- BaSr4O5 (space group C2/m): PBE0 net magnetic moment μ 0.00 Bohr magnetons per atom
- Ba2NpMoO6 (space group I4/m): r2SCAN+U net magnetic moment μ 0.00 Bohr magnetons per atom